## Sn(NMe2)4 adsorbed on TiN(111), with a full layer of O in the places of the next N, molecularly adsorbed at 1.08 per nm²
r²SCAN+rVV10 results
remark: not checked against measurements; an idealized termination; a bond of the surface opens
adsorption energy (negative if bound): -1.75 eV

## outward diffusion of O at the Al-terminated Al3Ti(110) surface, 1.4 O atoms/nm², from its most stable site 2.15 to 5 Å deep to that up to 2.15 Å deep
RPBE on rescaled rev-vdW-DF2 geometries results
remark: not checked against measurements
overall barrier (without zero-point energy): 0.15 eV

## vapor-phase conversion of MoO2Cl2 and AlH3 into MoH(O)2Cl and AlH2Cl by exchange of ligands
ωB97X-D3(BJ) results
Mo-H distance (new bond in the first product): 1.70 Å
Mo-H Mayer bond order (new bond in the first product): 0.93
Hirshfeld charge on the Mo in the first product: 0.86 e
Al-Cl distance (new bond in the second product): 2.10 Å
Al-Cl Mayer bond order (new bond in the second product): 1.18
Hirshfeld charge on the Al in the second product: 0.52 e

## a free-standing (100) film of 4 cation layers cut from monoclinic (P21/c) Hf0.5Zr0.5O2, Hf and Zr in alternate planes, bare
r²SCAN on r²SCAN+rVV10 geometries results
remark: not checked against measurements
surface energy (mean of both faces): 1.8 J/m²
energy relative to the bulk monoclinic (P21/c) phase: 783.2 meV per cation
magnitude of the difference between its faces' vacuum levels: 0.00 eV

## H2PO4⁻-induced Si–O bond scission in Si(CH3)(OH)2–OSiH3 (low-k OSG cluster model) in aqueous solution, microsolvated by 3 extra waters, 1 mol/L etchant, associative route
r²SCAN-D4/SMD//B3LYP-D4 results
remark: this method missed its lab check
Gibbs energy barrier at 25 °C (largest rise from the reactants or any minimum reached first): 68.8 kJ/mol
log10 of the Eyring rate per bond in s⁻¹ (25 °C, 1 mol/L of etchant): 0.7

## InGaZnO4 (amorphous), In atom (bonded to 5 O and 1 H; to 6 O without the defect; 1.91 Å from the defect) at an O vacancy holding one H (charge -1; as H on metal; the missing O was bonded to 1 In, 1 Ga and 1 Zn; nearest metals Zn at 2.0 Å, In at 2.1 Å, Ga at 2.2 Å, Ga at 2.6 Å and Ga at 2.9 Å)
DFT-r2SCAN results
remark: not checked against measurements; a learned potential made the glass; it may ionize in a larger cell; metals trap two of the electrons, and in HSE06 such forms are almost never as stable as charge +1; without the cell's charged background, about 0.2 eV higher per unit of positive charge; with the core hole its sign may differ
initial-state In 1s binding-energy shift (relative to its element's mean in the defect-free film): -0.13 eV
initial-state In 1s binding-energy shift (relative to the same atom without the defect): 0.13 eV

## dissociative electron ionisation of an isolated C2F5I molecule giving neutral CF3CFI, F⁺ and 2 outgoing electrons, parent molecule: pentafluoroiodoethane
CCSD(T)//ωB97X-D3(BJ) results
thermochemical threshold energy at 0 K: 22.18 eV

## β-Si3N4, platinum replacing silicon, 1×10²⁰ cm⁻³ defects in the -4 charge state, Pt displaced from the lattice site on relaxation, without phonon–carrier scattering
r²SCAN + T-matrix and Boltzmann transport results
remark: this method missed its lab check on dopants that give free carriers; the defect's scattering is probably a little low; this method makes the pure crystal's conductivity far too high
mean phonon-defect scattering rate (2 THz): 54 ns⁻¹
mean phonon-defect scattering rate (3 THz): 320 ns⁻¹
mean phonon-defect scattering rate (4 THz): 340 ns⁻¹
mean phonon-defect scattering rate (6 THz): 170 ns⁻¹
mean phonon-defect scattering rate (8 THz): 240 ns⁻¹
mean phonon-defect scattering rate (12 THz): 250 ns⁻¹

## amorphous oxide of Ga and Zn in the atomic ratio 1:5, O atom (bonded to 1 Ga and 3 Zn at 1.88 to 2.04 Å), sample 1, generated by quenching, no defect introduced
LAK on r²SCAN geometries results
remark: such values missed their lab check; a learned potential made the glass
quadrupole coupling C_Q of ¹⁷O: 2.81 MHz

## methylated amorphous SiO2 (a model of SiOCH), with 2.8 Si-CH3 and 1.4 OH per nm², carrying the product of O-H* + Ru(PhEt)(Et-chd) → O-Ru(PhEt)(Et-chd·H)*, H2 adsorbed, 1.45 nm² surface unit cell
r²SCAN+rVV10 results
remark: one patch of a glass that a learned potential made; the slab may have a lower form
change in the cell's dipole moment on adsorption (positive if its positive end points outward): 0.01 e Å
zero-point correction to the adsorption energy: 0.03 eV
harmonic entropy of adsorption (250 °C, 1 bar): -52 J/(mol K)

## Mo-site W in the (112)[1-10] symmetric tilt GB of MoSi2 (C11b), solute coverage 4.89 atoms/nm²
r²SCAN + Landauer transport results
remark: this method missed its lab check on pure metals' clean boundaries; the solute hardly binds there; the solute's site lies off the boundary plane; may not be converged; sensitive to the cell, as the crystal has few channels
specific resistance added to the clean boundary's: 0.2 fΩ m²
specific resistance: 15.1 fΩ m²
mean electron reflection probability: 66.2 %
Landauer conductance per area: 0.04395 ×10¹⁵ S/m²

## reaction H2O + Sc(OH)2(OScF(OH)(H2O))(H2O) → ScF(OH)2(H2O) + Sc(OH)3(H2O) in water, undissociated species, c = 1 mol/L, pure H2O as implicit solvent only
DLPNO-CCSD(T)/CBS//B3LYP-D4 plus ωB97M-V/SMD solvation results
remark: checked against only a few measurements
Gibbs energy of reaction at 25 °C: 39.9 kJ/mol